First-principles data

crystal & system & method & remark & result \\
\hline
amorphous hydrogenated silicon carbonitride (a-SiCN:H) containing 39 at.% hydrogen (Si₃₆N₂₂C₂₈H₅₄ model) & reaction Si-C + H2 → Si-H + H-C of one molecule with one Si-C bond, for one 1.95 Å Si–C bond selected for low transition-state energy, attacked Si coordinated by 2 N and 2 C, leaving C by 1 H and 3 Si, at 85°, 108° and 122° to the breaking bond & r2SCAN on r2SCAN+rVV10 geometries & barely checked against measurements; the glass is a bond-switching model; probably about 0.2 eV too low, to judge by coupled cluster on molecules & ETS (vs. free gas + empty glass) 1.93 eV; barrier to reaction from the molecule's energetically most favourable state beside the bond 1.97 eV \\
clean Mo(110) & reaction [C4H9S]* + InMe3 → Me* + [C4H9S]InMe2 (InMe3 = trimethylindium) at a full inhibitor layer of butanethiol (bound by BuSH → C4H9S* + ½ H2; 5.9 per nm²), cell footprint 1.54 nm² & r2SCAN+rVV10 & not checked against measurements; from a constrained structure, not a true saddle; the top may be a constrained point on the way into the layer & ΔE‡ relative to the separated reactants 2.49 eV \\